Calculated properties

1. Ta2N in P-31m, #162, B diffusing interstitially, at rest B takes a site of N and pushes that atom out: r2SCAN (remark: not checked against measurements; the lowest interstitial has a host atom off its site, which may take a high barrier to reach; in the undisturbed crystal it would dissolve less, bind to vacancies more strongly and perhaps move faster; reaching this path from the most stable site may cost more) migration energy Em within the (001) plane excluding ZPE 3.00 eV, Em in the (001) plane (incl. ZPE) 2.96 eV
2. Ta5N6 in P63/mcm, #193, C diffusing interstitially, at rest C takes a site of N and pushes that atom out: RPBE on rescaled r2SCAN geometries (remark: not checked against measurements; the real crystal is probably full of vacancies, unlike this ideal one) migration energy Em within the (001) plane excluding ZPE 3.00 eV, Em in the (001) plane (incl. r2SCAN ZPE) 2.96 eV